Task: estimate the r2SCAN+rVV10 result for a gain peak (mostly the umbrella of CH3 bonded to three Ru) in the infrared difference spectrum (after less before, reacting groups only, field normal to the surface, 20 cm-1 line width) of the step InMe3 → InMe2* + Me* on pristine Ru(0001) (A_cell = 1.0 nm²) (remark: not checked against measurements; the product may have lower forms).
Answer: infrared intensity gained (per cell, as that of one line of the same height) 11 km/mol